Relaxed structures from a DFT study of Te on N's site at the intrinsic stacking fault on (111) in AlN (F-43m)

They can include metastable forms, forms that only their symmetry keeps from distorting, and reference structures, such as a clean host or a free molecule. Many lattices were held, and may come from another functional. Learned potentials proposed many of the starting structures, and made any amorphous part.

A periodic cell with the fault and a point defect at one site (132 Al, 131 N and 1 Te atoms, charge +1), relaxed in r2SCAN:
264
Lattice="9.2651 -5.3492 0 0 10.6984 0 0 0 27.6933" pbc="T T T"
Al 4.633 -2.675 0.02
Al 7.721 -2.675 0.02
Al 0.001 0 0.018
Al 3.089 0 0.018
Al 6.178 0 0.02
Al 1.546 2.674 0.018
Al 4.635 2.675 0.02
Al 7.723 2.674 0.02
Al 0.001 5.348 0.02
Al 3.09 5.349 0.02
Al 6.178 5.349 0.02
Al 1.545 8.022 0.02
N 4.633 -2.675 1.909
N 7.721 -2.674 1.909
N 0.002 0 1.905
N 3.089 0 1.905
N 6.178 0.001 1.909
N 1.546 2.673 1.905
N 4.636 2.675 1.909
N 7.724 2.674 1.909
N 0.001 5.348 1.909
N 3.091 5.348 1.909
N 6.179 5.35 1.909
N 1.546 8.021 1.909
Al 6.176 -3.566 2.53
Al 1.545 -0.893 2.525
Al 4.632 -0.891 2.526
Al 7.721 -0.891 2.531
Al 0.001 1.783 2.525
Al 3.09 1.783 2.525
Al 6.18 1.783 2.53
Al 1.546 4.455 2.525
Al 4.635 4.458 2.53
Al 7.723 4.458 2.526
Al 0.001 7.13 2.531
Al 3.09 7.13 2.53
N 6.175 -3.564 4.423
N 4.63 -0.89 4.416
N 7.719 -0.89 4.424
N 0 1.783 4.416
N 3.091 1.783 4.416
N 6.182 1.785 4.423
N 1.546 4.453 4.416
N 4.638 4.459 4.423
N 7.727 4.459 4.416
N 0.002 7.128 4.424
N 3.09 7.128 4.423
N 1.546 9.805 4.416
Al 7.721 -4.457 5.033
Al 6.171 -1.779 5.037
Al 1.546 0.891 5.026
Al 4.635 0.893 5.033
Al 7.722 0.891 5.048
Al 0 3.566 5.033
Al 3.092 3.566 5.033
Al 6.186 3.57 5.037
Al 1.546 6.232 5.037
Al 4.634 6.24 5.048
Al 0.002 8.913 5.033
Al 3.089 8.913 5.033
N 7.721 -4.453 6.927
N 6.162 -1.775 6.93
N 9.261 -1.785 6.927
N 1.545 0.891 6.919
N 4.636 0.896 6.927
N 7.722 0.891 6.948
N 3.095 3.564 6.927
N 6.194 3.574 6.93
N 1.546 6.221 6.93
N 4.634 6.24 6.947
N 0.005 8.91 6.927
N 3.087 8.91 6.927
Al 7.705 -2.665 7.526
Al 3.091 -0.002 7.526
Al 1.546 2.676 7.526
Al 4.652 2.684 7.526
Al 1.546 8.002 7.525
Al 0 10.696 7.526
Al 6.172 0.004 7.559
Al 7.729 2.676 7.559
Al 0 5.341 7.559
Al 3.091 5.341 7.559
Al 6.184 5.353 7.559
Al 4.627 8.026 7.559
N 7.684 -2.653 9.412
N 0.004 0 9.426
N 3.087 0 9.425
N 1.545 2.67 9.425
N 4.672 2.696 9.412
N 1.546 7.978 9.412
N 6.166 0.009 9.462
N 7.737 2.679 9.462
N -0.001 5.333 9.462
N 3.092 5.333 9.462
N 6.19 5.358 9.462
N 4.62 8.028 9.462
Al 9.217 -3.539 9.972
Al 3.138 1.81 9.973
Al 1.545 9.749 9.972
Al 6.167 -3.556 10.072
Al 4.624 -0.887 10.081
Al 7.707 -0.889 10.072
Al 6.189 1.793 10.072
Al 1.546 4.445 10.08
Al 4.649 4.46 10.072
Al 7.732 4.462 10.081
Al 0.006 7.116 10.072
Al 3.085 7.116 10.072
N 9.21 -3.536 11.855
N 3.145 1.814 11.855
N 1.545 9.741 11.855
N 6.168 -3.552 11.975
N 4.615 -0.882 11.995
N 7.704 -0.892 11.975
N 6.188 1.797 11.975
N 1.545 4.434 11.995
N 4.652 4.457 11.975
N 7.741 4.467 11.995
N 0.009 7.115 11.975
N 3.081 7.115 11.975
Al 1.545 0.89 12.073
Al 7.712 -4.442 12.593
Al 6.162 -1.775 12.61
Al 9.246 -1.784 12.592
Al 4.644 0.908 12.592
Al 7.722 0.89 12.587
Al 3.11 3.565 12.592
Al 6.193 3.574 12.61
Al 1.545 6.221 12.61
Al 4.633 6.239 12.587
Al 0.012 8.897 12.593
Al 3.079 8.897 12.592
N 6.155 -1.772 14.51
N 9.197 -1.708 14.503
Te 1.544 0.89 14.466
N 4.733 0.91 14.503
N 7.721 0.89 14.475
N 9.234 3.467 14.504
N 3.157 3.641 14.503
N 6.2 3.577 14.51
N 1.545 6.214 14.51
N 4.633 6.239 14.475
N 7.621 6.259 14.504
N 3.121 8.816 14.503
Al 4.615 -0.883 15.136
Al 7.663 -0.835 15.125
Al 9.244 1.701 15.125
Al 6.257 1.802 15.125
Al 1.545 4.435 15.136
Al 4.691 4.514 15.125
Al 7.74 4.466 15.136
Al 3.111 7.051 15.126
Al 6.098 7.151 15.125
Al 8.874 -3.341 15.311
Al 3.48 2.007 15.31
Al 1.545 9.353 15.311
N 4.623 -0.889 17.027
N 7.712 -0.887 17.016
N 6.186 1.785 17.016
N 9.264 1.77 17.016
N 1.544 4.445 17.027
N 4.641 4.462 17.016
N 7.73 4.461 17.027
N 3.09 7.119 17.016
N 6.167 7.134 17.016
N 9.209 -3.536 17.114
N 3.145 1.813 17.114
N 1.544 9.739 17.114
Al 1.544 0.889 17.644
Al 6.173 -1.783 17.65
Al 9.258 -1.75 17.701
Al 4.667 0.878 17.7
Al 7.72 0.89 17.66
Al 9.239 3.54 17.701
Al 3.096 3.599 17.7
Al 6.181 3.566 17.651
Al 1.544 6.234 17.651
Al 4.633 6.238 17.66
Al 7.687 6.227 17.701
Al 3.115 8.889 17.701
N 6.181 -1.788 19.537
N 1.544 0.89 19.535
N 7.721 0.889 19.542
N 6.173 3.562 19.538
N 1.544 6.244 19.538
N 4.633 6.239 19.542
N 4.644 0.883 19.568
N 0 3.578 19.568
N 3.089 3.578 19.568
N 9.253 3.557 19.568
N 7.709 6.232 19.568
N 3.1 8.907 19.569
Al 4.643 -2.68 20.19
Al 7.721 -2.677 20.187
Al 3.089 -0.002 20.186
Al 6.185 -0.009 20.19
Al 1.545 2.673 20.186
Al 4.633 2.673 20.187
Al 7.71 2.669 20.19
Al 6.169 5.34 20.19
Al 0.002 5.358 20.19
Al 3.086 5.359 20.19
Al 1.544 8.022 20.187
Al -0.001 10.696 20.186
N 4.637 -2.678 22.068
N 7.721 -2.677 22.067
N 3.088 -0.001 22.066
N 6.181 -0.005 22.068
N 1.544 2.672 22.066
N 4.633 2.673 22.067
N 7.717 2.671 22.068
N 6.173 5.345 22.068
N 0.001 5.352 22.068
N 3.088 5.352 22.068
N 1.544 8.022 22.067
N 0.001 10.697 22.066
Al 4.634 -0.894 22.696
Al 7.724 -0.894 22.698
Al 0.001 1.781 22.697
Al 3.088 1.781 22.697
Al 6.175 1.779 22.698
Al 1.545 4.457 22.696
Al 4.63 4.455 22.698
Al 7.72 4.455 22.696
Al -0.001 7.133 22.698
Al 3.09 7.133 22.699
Al 6.179 7.128 22.698
Al 1.544 9.806 22.697
N 6.178 -3.568 24.58
N 1.545 -0.893 24.578
N 4.633 -0.892 24.578
N 7.722 -0.893 24.58
N 0 1.782 24.578
N 3.089 1.782 24.578
N 6.177 1.781 24.579
N 1.545 4.457 24.578
N 4.633 4.457 24.579
N 7.722 4.457 24.578
N 0 7.132 24.58
N 3.089 7.132 24.58
Al 7.722 -4.459 25.205
Al 3.089 -1.784 25.206
Al 6.177 -1.784 25.205
Al 1.545 0.89 25.204
Al 4.633 0.891 25.205
Al 7.722 0.89 25.206
Al 0.001 3.565 25.205
Al 3.089 3.565 25.205
Al 6.177 3.565 25.205
Al 1.545 6.24 25.205
Al 4.633 6.24 25.206
Al 0.001 8.914 25.205
N 7.722 -4.458 27.09
N 3.089 -1.783 27.09
N 6.177 -1.783 27.09
N 1.545 0.891 27.088
N 4.634 0.892 27.09
N 7.722 0.891 27.09
N 0.001 3.566 27.09
N 3.09 3.566 27.09
N 6.179 3.566 27.09
N 1.546 6.24 27.09
N 4.634 6.241 27.09
N 0.002 8.915 27.09

A periodic cell with the fault and a point defect at one site (132 Al, 131 N and 1 Te atoms, charge +1), relaxed in r2SCAN:
264
Lattice="9.2651 -5.3492 0 0 10.6984 0 0 0 27.6933" pbc="T T T"
Al 4.635 -2.675 0.031
Al 7.723 -2.677 0.031
Al 3.09 0 0.035
Al 6.18 -0.002 0.031
Al 1.547 2.673 0.035
Al 4.633 2.673 0.035
Al 7.722 2.672 0.031
Al 0.003 5.348 0.031
Al 3.09 5.35 0.031
Al 6.177 5.348 0.031
Al 1.546 8.024 0.031
Al 0.001 10.697 0.031
N 4.634 -2.675 1.919
N 7.723 -2.676 1.919
N 3.09 0 1.922
N 6.179 -0.002 1.919
N 1.546 2.673 1.922
N 4.633 2.673 1.922
N 7.722 2.673 1.919
N 0.002 5.348 1.919
N 3.09 5.349 1.919
N 6.177 5.348 1.919
N 1.545 8.023 1.919
N 0.001 10.697 1.919
Al 6.178 -3.567 2.542
Al 1.545 -0.892 2.544
Al 4.634 -0.892 2.544
Al 7.724 -0.893 2.543
Al 0.002 1.781 2.544
Al 3.09 1.782 2.547
Al 6.178 1.781 2.544
Al 1.546 4.457 2.544
Al 4.633 4.457 2.544
Al 7.721 4.456 2.543
Al 0.002 7.131 2.542
Al 3.09 7.133 2.543
N 6.178 -3.567 4.432
N 1.545 -0.892 4.434
N 4.634 -0.892 4.434
N 7.724 -0.893 4.434
N 0.002 1.782 4.434
N 3.09 1.782 4.437
N 6.177 1.782 4.434
N 1.546 4.456 4.434
N 4.633 4.456 4.434
N 7.721 4.456 4.434
N 0.001 7.131 4.432
N 3.09 7.133 4.434
Al 7.722 -4.459 5.052
Al 3.09 -1.782 5.055
Al 6.178 -1.784 5.052
Al 1.546 0.891 5.056
Al 4.634 0.891 5.056
Al 7.722 0.89 5.052
Al 0.003 3.564 5.055
Al 3.09 3.565 5.056
Al 6.177 3.564 5.055
Al 1.546 6.24 5.052
Al 4.634 6.24 5.052
Al 0.001 8.914 5.052
N 7.723 -4.458 6.943
N 3.09 -1.782 6.949
N 6.176 -1.784 6.943
N 7.721 0.891 6.943
N 0.004 3.564 6.949
N 6.176 3.564 6.949
N 1.545 6.238 6.943
N 4.634 6.238 6.943
N 0.003 8.915 6.943
N 1.546 0.891 6.95
N 4.633 0.891 6.95
N 3.09 3.564 6.95
Al 7.72 -2.674 7.559
Al 3.09 0.002 7.567
Al 6.179 -0.002 7.561
Al 9.263 0 7.559
Al 1.548 2.672 7.567
Al 4.631 2.672 7.567
Al 7.725 2.675 7.559
Al 3.09 5.349 7.561
Al 6.181 5.349 7.559
Al 1.546 8.019 7.559
Al 4.634 8.019 7.559
Al 0 10.697 7.561
N 7.715 -2.67 9.451
N 0.002 0 9.456
N 3.09 0.003 9.472
N 6.177 0 9.456
N 9.258 0.002 9.451
N 1.549 2.671 9.472
N 4.63 2.671 9.472
N 7.73 2.679 9.451
N 3.09 5.347 9.456
N 6.187 5.351 9.451
N 1.547 8.014 9.451
N 4.632 8.013 9.451
Al 6.178 -3.567 10.074
Al 9.252 -3.562 10.059
Al 4.637 -0.908 10.059
Al 7.72 -0.891 10.077
Al 3.09 1.782 10.093
Al 6.193 1.787 10.059
Al 1.534 4.467 10.059
Al 4.646 4.467 10.059
Al 7.725 4.458 10.077
Al 0.001 7.131 10.074
Al 3.09 7.129 10.077
Al 1.543 9.791 10.059
N 9.237 -3.557 11.946
N 4.64 -0.923 11.946
N 6.208 1.792 11.946
N 1.522 4.478 11.946
N 4.658 4.478 11.946
N 1.54 9.776 11.946
N 6.178 -3.567 11.972
N 7.723 -0.893 11.978
N 7.722 4.457 11.978
N 0.002 7.132 11.972
N 3.09 7.132 11.978
N 3.09 1.783 12.064
Al 1.466 0.845 12.514
Al 4.714 0.845 12.514
Al 3.09 3.658 12.514
Al 3.09 -1.784 12.597
Al 6.187 -1.793 12.596
Al 7.735 0.887 12.596
Al 0.001 3.565 12.597
Al 6.178 3.565 12.597
Al 9.258 3.557 12.596
Al 7.71 6.237 12.596
Al 1.542 6.253 12.596
Al 4.637 6.252 12.596
N 1.476 0.851 14.374
N 4.705 0.851 14.373
Al 3.09 1.783 14.449
N 3.09 3.647 14.373
N 3.09 -1.762 14.499
N 6.193 -1.789 14.486
N 7.735 0.881 14.485
N 0.02 3.555 14.499
N 6.16 3.555 14.499
N 9.253 3.56 14.485
N 7.711 6.231 14.485
N 1.549 6.255 14.486
N 4.632 6.255 14.485
Al 6.179 -3.567 15.097
Al 9.256 -3.584 15.1
Al 4.655 -0.893 15.1
Al 7.735 -0.899 15.104
Al 6.19 1.765 15.1
Al 1.556 4.475 15.1
Al 4.625 4.475 15.1
Al 7.71 4.45 15.104
Al 0.002 7.132 15.097
Al 3.09 7.146 15.104
Al 1.525 9.805 15.1
Te 3.09 1.782 16.9
N 6.179 -3.567 16.986
N 9.168 -3.589 17.008
N 4.703 -0.967 17.008
N 7.746 -0.905 17
N 6.278 1.761 17.008
N 7.7 4.444 17
N 1.515 4.554 17.008
N 4.665 4.554 17.008
N 0.002 7.132 16.986
N 3.09 7.158 17
N 1.478 9.731 17.008
Al 3.09 -1.765 17.625
Al 6.241 -1.836 17.628
Al 7.799 0.863 17.628
Al 9.205 3.514 17.628
Al 0.018 3.556 17.625
Al 6.163 3.556 17.625
Al 7.647 6.212 17.628
Al 1.532 6.319 17.628
Al 4.649 6.319 17.628
Al 1.178 0.678 17.81
Al 5.003 0.678 17.81
Al 3.09 3.991 17.81
N 3.091 -1.767 19.519
N 6.201 -1.788 19.528
N 7.738 0.874 19.528
N 0.017 3.557 19.519
N 6.164 3.557 19.519
N 9.245 3.561 19.528
N 7.708 6.223 19.528
N 1.554 6.262 19.527
N 4.627 6.262 19.528
N 1.49 0.858 19.628
N 4.691 0.858 19.628
N 3.09 3.631 19.628
Al 4.639 -2.655 20.165
Al 7.739 -2.689 20.165
Al 3.09 -0.007 20.192
Al 6.235 -0.033 20.24
Al 1.541 2.677 20.192
Al 4.64 2.677 20.192
Al 7.707 2.66 20.165
Al 0.022 5.342 20.165
Al 6.159 5.342 20.165
Al 9.211 5.316 20.24
Al 3.09 5.413 20.24
Al 1.542 8.043 20.165
N 4.636 -2.665 22.051
N 7.731 -2.682 22.051
N 3.091 -0.001 22.073
N 6.2 -0.013 22.099
N 1.547 2.674 22.073
N 4.634 2.674 22.073
N 7.715 2.667 22.051
N 0.012 5.345 22.051
N 6.169 5.345 22.051
N 9.246 5.336 22.099
N 3.091 5.373 22.099
N 1.545 8.033 22.051
Al 6.179 -3.567 22.685
Al 1.543 -0.891 22.706
Al 4.638 -0.891 22.705
Al 7.743 -0.904 22.707
Al 0.002 1.779 22.705
Al 3.091 1.782 22.706
Al 6.179 1.779 22.705
Al 7.703 4.445 22.707
Al 1.549 4.458 22.705
Al 4.632 4.458 22.706
Al 0.002 7.131 22.685
Al 3.09 7.155 22.707
N 6.179 -3.567 24.571
N 1.545 -0.892 24.586
N 4.636 -0.892 24.586
N 7.732 -0.898 24.586
N 0.002 1.781 24.586
N 3.091 1.782 24.587
N 6.179 1.781 24.586
N 1.547 4.457 24.586
N 4.634 4.457 24.586
N 7.714 4.452 24.586
N 0.002 7.131 24.571
N 3.09 7.141 24.586
Al 3.091 -1.779 25.219
Al 6.182 -1.785 25.21
Al 1.546 0.89 25.216
Al 4.635 0.89 25.216
Al 7.726 0.889 25.21
Al 0.007 3.563 25.219
Al 3.09 3.566 25.216
Al 6.174 3.563 25.219
Al 1.546 6.243 25.21
Al 4.634 6.243 25.21
Al 7.72 6.238 25.21
Al -0.001 8.913 25.21
N 3.09 -1.782 27.102
N 6.18 -1.785 27.095
N 1.546 0.89 27.101
N 4.635 0.89 27.1
N 7.724 0.89 27.095
N 0.004 3.564 27.102
N 3.09 3.565 27.101
N 6.177 3.564 27.102
N 1.546 6.241 27.095
N 4.635 6.241 27.095
N 7.721 6.239 27.095
N 0.001 8.913 27.095

A periodic cell with the fault and a point defect at one site (132 Al, 131 N and 1 Te atoms, charge +1), relaxed in r2SCAN:
264
Lattice="9.2651 -5.3492 0 0 10.6984 0 0 0 27.6933" pbc="T T T"
Al 4.634 -2.676 0.01
Al 7.721 -2.673 0.01
Al 0.003 0.001 0.006
Al 3.089 0 0.006
Al 6.176 0.002 0.006
Al 1.545 2.675 0.006
Al 4.634 2.675 0.006
Al 7.723 2.676 0.01
Al 3.09 5.348 0.006
Al 0 5.351 0.01
Al 6.179 5.35 0.01
Al 1.545 8.023 0.01
N 7.719 -2.672 1.902
N 0.004 0.003 1.896
N 3.089 -0.001 1.897
N 6.173 0.003 1.896
N 9.263 0.002 1.902
N 1.543 2.676 1.897
N 4.634 2.676 1.897
N 7.724 2.677 1.902
N 3.089 5.345 1.896
N 6.18 5.351 1.902
N 1.545 8.021 1.902
N 4.633 8.021 1.902
Al 6.177 -3.566 2.524
Al 9.264 -3.564 2.512
Al 1.545 -0.893 2.512
Al 4.632 -0.893 2.512
Al 7.715 -0.887 2.514
Al 3.089 1.783 2.507
Al 6.178 1.785 2.512
Al 1.543 4.458 2.512
Al 4.635 4.458 2.512
Al 7.728 4.462 2.515
Al 0 7.133 2.524
Al 3.089 7.125 2.514
N 6.176 -3.566 4.423
N 9.263 -3.561 4.407
N 4.629 -0.895 4.407
N 7.706 -0.882 4.408
N 3.088 1.783 4.401
N 6.178 1.788 4.407
N 1.539 4.457 4.407
N 4.637 4.457 4.407
N 7.736 4.467 4.408
N 0 7.132 4.423
N 3.088 7.115 4.407
N 1.547 9.803 4.407
Al 7.725 -4.453 5.036
Al 6.17 -1.781 5.036
Al 9.248 -1.773 5.005
Al 1.542 0.891 5.008
Al 4.634 0.891 5.008
Al 7.716 0.896 5.036
Al 3.088 3.568 5.008
Al 6.194 3.576 5.006
Al 1.542 6.235 5.036
Al 4.634 6.235 5.036
Al 0.006 8.917 5.036
Al 3.088 8.896 5.005
N 7.73 -4.449 6.938
N 6.164 -1.779 6.938
N 9.227 -1.761 6.893
N 1.547 0.893 6.91
N 4.629 0.893 6.91
N 7.711 0.901 6.938
N 3.088 3.563 6.91
N 6.214 3.588 6.894
N 1.541 6.228 6.938
N 4.635 6.228 6.938
N 0.012 8.919 6.938
N 3.088 8.872 6.893
Al 3.088 -0.058 7.457
Al 1.494 2.704 7.457
Al 4.683 2.704 7.457
Al 7.71 -2.665 7.551
Al 0.005 0.003 7.556
Al 6.171 0.003 7.555
Al 9.251 0.005 7.551
Al 7.731 2.684 7.552
Al 3.088 5.343 7.555
Al 6.19 5.354 7.552
Al 1.547 8.01 7.551
Al 4.629 8.01 7.551
N 3.088 -0.066 9.347
N 1.486 2.708 9.347
N 4.689 2.707 9.347
N 7.713 -2.665 9.454
N 0.006 0.004 9.463
N 6.169 0.004 9.463
N 9.253 0.002 9.454
Al 3.087 1.783 9.549
N 7.727 2.684 9.454
N 3.088 5.341 9.463
N 6.188 5.35 9.454
N 1.548 8.012 9.454
N 4.627 8.013 9.454
Al 6.176 -3.566 10.068
Al 9.251 -3.564 10.071
Al 4.638 -0.904 10.072
Al 7.716 -0.889 10.087
Al 6.19 1.785 10.072
Al 1.535 4.469 10.072
Al 4.64 4.469 10.072
Al 7.725 4.46 10.087
Al -0.001 7.132 10.068
Al 3.088 7.127 10.087
Al 1.538 9.794 10.072
Te 3.089 1.782 11.939
N 6.177 -3.566 11.963
N 9.161 -3.571 11.991
N 4.69 -0.98 11.992
N 7.732 -0.898 11.996
N 6.282 1.778 11.992
N 7.711 4.451 11.996
N 1.497 4.55 11.992
N 4.681 4.55 11.992
N 0 7.132 11.963
N 3.089 7.144 11.996
N 1.489 9.719 11.992
Al 3.089 -1.778 12.641
Al 6.229 -1.843 12.623
Al 7.799 0.876 12.623
Al 9.214 3.506 12.623
Al 0.006 3.563 12.642
Al 6.173 3.563 12.642
Al 7.644 6.226 12.623
Al 1.519 6.315 12.623
Al 4.659 6.315 12.623
Al 1.153 0.665 12.786
Al 5.025 0.666 12.785
Al 3.089 4.017 12.785
N 3.091 -1.777 14.527
N 6.187 -1.789 14.512
N 7.733 0.889 14.512
N 0.007 3.564 14.527
N 6.174 3.564 14.527
N 9.26 3.561 14.512
N 7.714 6.237 14.512
N 1.545 6.251 14.512
N 4.637 6.251 14.512
N 1.489 0.859 14.597
N 4.692 0.859 14.597
N 3.09 3.633 14.596
Al 3.091 1.784 15.124
Al 6.179 -3.566 15.156
Al 9.235 -3.554 15.193
Al 4.641 -0.925 15.193
Al 7.725 -0.892 15.15
Al 6.212 1.795 15.192
Al 1.52 4.481 15.193
Al 4.661 4.481 15.193
Al 7.721 4.457 15.151
Al 0.003 7.133 15.156
Al 3.091 7.135 15.15
Al 1.54 9.774 15.193
N 6.18 -3.566 17.029
N 7.72 -0.889 17.029
N 3.091 1.784 17.009
N 7.727 4.46 17.029
N 0.003 7.133 17.03
N 3.091 7.129 17.029
N 9.256 -3.558 17.054
N 4.635 -0.905 17.054
N 6.191 1.791 17.054
N 1.535 4.465 17.054
N 4.647 4.465 17.054
N 1.547 9.794 17.054
Al 6.183 -1.786 17.668
Al 9.259 -1.778 17.676
Al 1.547 0.892 17.651
Al 4.635 0.892 17.651
Al 7.729 0.89 17.668
Al 3.091 3.566 17.65
Al 6.188 3.572 17.676
Al 9.264 3.563 17.668
Al 1.546 6.246 17.668
Al 4.636 6.246 17.668
Al 7.719 6.239 17.668
Al 3.091 8.906 17.676
N 7.721 -4.458 19.548
N 6.181 -1.784 19.548
N 1.548 0.893 19.537
N 4.634 0.893 19.536
N 7.726 0.891 19.548
N 3.091 3.565 19.536
N 1.547 6.244 19.548
N 4.636 6.244 19.548
N 0 8.914 19.548
N 0 3.568 19.553
N 6.182 3.568 19.553
N 3.091 8.913 19.553
Al 4.636 -2.674 20.182
Al 7.723 -2.675 20.182
Al 0.004 0.001 20.175
Al 3.091 0.002 20.173
Al 6.178 0.001 20.174
Al 1.548 2.675 20.173
Al 4.634 2.675 20.173
Al 7.723 2.674 20.182
Al 3.091 5.348 20.174
Al 0.004 5.351 20.182
Al 6.178 5.35 20.182
Al 1.546 8.025 20.182
N 4.636 -2.674 22.064
N 7.723 -2.674 22.064
N 0.004 0.001 22.058
N 3.091 0.001 22.057
N 6.178 0.001 22.058
N 1.547 2.675 22.057
N 4.635 2.675 22.057
N 7.724 2.675 22.064
N 3.091 5.349 22.058
N 0.003 5.35 22.064
N 6.179 5.35 22.063
N 1.546 8.024 22.064
Al 6.179 -3.566 22.69
Al 1.547 -0.89 22.687
Al 4.634 -0.89 22.687
Al 7.722 -0.89 22.688
Al 0.003 1.784 22.687
Al 3.091 1.784 22.684
Al 6.178 1.784 22.687
Al 1.547 4.457 22.687
Al 4.635 4.457 22.687
Al 7.724 4.459 22.688
Al 0.003 7.133 22.69
Al 3.091 7.132 22.688
N 6.179 -3.565 24.575
N 1.547 -0.891 24.572
N 4.634 -0.891 24.572
N 7.722 -0.89 24.573
N 0.002 1.784 24.572
N 3.09 1.784 24.57
N 6.178 1.784 24.572
N 1.546 4.458 24.572
N 4.635 4.458 24.572
N 7.724 4.459 24.573
N 0.002 7.133 24.575
N 3.09 7.131 24.573
Al 7.723 -4.457 25.196
Al 3.09 -1.783 25.195
Al 6.178 -1.782 25.196
Al 1.546 0.892 25.193
Al 4.634 0.893 25.193
Al 7.722 0.893 25.196
Al 0.001 3.567 25.195
Al 3.09 3.566 25.193
Al 6.179 3.567 25.195
Al 1.546 6.24 25.196
Al 4.635 6.24 25.196
Al 0.003 8.916 25.196
N 7.723 -4.456 27.084
N 3.09 -1.784 27.083
N 6.177 -1.782 27.084
N 1.546 0.893 27.081
N 4.633 0.893 27.081
N 7.721 0.893 27.084
N 0 3.568 27.083
N 3.09 3.566 27.08
N 6.179 3.567 27.083
N 1.545 6.24 27.084
N 4.634 6.24 27.084
N 0.003 8.916 27.084
